diamond-cubic Ge (Fd-3m), Ga on Ge's site, at the measured lattice, charge -1, atom: Ge with 1 Ga at 2.42 Å and 3 Ge at 2.44 to 2.45 Å, 2.4 Å from the defect
functional: HSE06 ΔSCF on r²SCAN geometries
remark: such values missed their lab check; one k-point can split like atoms by about 0.3 eV
binding-energy shift of the Ge 2p photoemission peak from its position in the defect-free material: -0.53 eV

beta-Si3N4 (P63/m), B on Si's site next to Ge on Si's site, charge -1, atom: Ge with 4 N at 1.81 to 1.86 Å, part of the defect
functional: HSE06 ΔSCF on r²SCAN geometries
remark: such values missed their lab check
Ge 2p core-level binding energy shift relative to substitutional Ge on the Si site in charge state 0: -0.64 eV